Calculated properties

[RPBE//rev-vdW-DF2] MoN/Mo(111) (remark: the same calculation in rev-vdW-DF2 missed its lab check): formation energy with Mo(s), NH₃(g) and H₂(g) as reference states = 0.09 eV